Simulation summary

HSE06 with spin–orbit coupling run on Ca₄AsPO [I4mm], holes in the valence band finished: thermoelectric power at 600 K and a carrier density of 1e+18 cm⁻³ = 610 uV/K, thermoelectric power at 600 K and a carrier density of 1e+19 cm⁻³ = 413 uV/K, thermoelectric power at 600 K and a carrier density of 1e+20 cm⁻³ = 228 uV/K, thermoelectric power at 600 K and a carrier density of 1e+21 cm⁻³ = 95 uV/K
r²SCAN with spin–orbit coupling run on KSbB₂O₆ [Cc], n-type carriers finished: thermoelectric power at 600 K and a carrier density of 1e+18 cm⁻³ = -529 uV/K, thermoelectric power at 600 K and a carrier density of 1e+19 cm⁻³ = -332 uV/K, thermoelectric power at 600 K and a carrier density of 1e+20 cm⁻³ = -152 uV/K, thermoelectric power at 600 K and a carrier density of 1e+21 cm⁻³ = -45 uV/K
r²SCAN with spin–orbit coupling run on SrCaZnSbAs [Cmc2₁], holes in the valence band (remark: The undoped crystal's own electrons and holes change the coefficient by 10 μV/K or more up to 10¹⁸ per cm³ at 900 K, and the second set's often at heavier doping and lower temperature too. Those values hang on the gap, and on giving electrons and holes the same relaxation time. r2SCAN usually makes a gap too narrow. HSE06 gives these bands a gap of 0.83 eV) finished: thermoelectric power at 600 K and a carrier density of 1e+18 cm⁻³ = 452 uV/K, thermoelectric power at 600 K and a carrier density of 1e+19 cm⁻³ = 267 uV/K, thermoelectric power at 600 K and a carrier density of 1e+20 cm⁻³ = 126 uV/K
r²SCAN with spin–orbit coupling run on GeTe [Pnma], holes (remark: The undoped crystal's own electrons and holes change the coefficient by 10 μV/K or more up to 10¹⁹ per cm³ at 600 K and up to 10²⁰ at 900 K, and the second set's often at heavier doping and lower temperature too. Those values, of which some even have their sign reversed, hang on the gap, and on giving electrons and holes the same relaxation time. r2SCAN usually makes a gap too narrow. HSE06 gives these bands a gap of 0.48 eV) finished: thermoelectric power at 600 K and a carrier density of 1e+18 cm⁻³ = 14 uV/K, thermoelectric power at 600 K and a carrier density of 1e+19 cm⁻³ = 258 uV/K, thermoelectric power at 600 K and a carrier density of 1e+20 cm⁻³ = 153 uV/K, thermoelectric power at 600 K and a carrier density of 1e+21 cm⁻³ = 57 uV/K